{"formula": "aqueous-phase [TeO(HO2)2(OH)3]−", "case": "octahedral, singlet, ligand bound by 2 O, protonated at O ×2; ligand, in any protonation state: peroxide", "xc": "ωB97M-V/SMD//B3LYP-D4 with no outer waters", "Te–O(ligand) Wiberg bond index": 0.48, "Te–oxo Wiberg bond index": 0.89, "lowest Te–OH Wiberg bond index": 0.58, "largest Te–hydroxide Wiberg bond order": 0.60}